With r2SCAN+rVV10, we obtain for AgP12Rh4 (Im-3, No. 204) a net magnetization of 0.0 Bohr magnetons per atom.
Calculations on As2Ge5HgSi2 (I-4m2, No. 119) with r2SCAN yield a net magnetization of 0.0 Bohr magnetons per atom.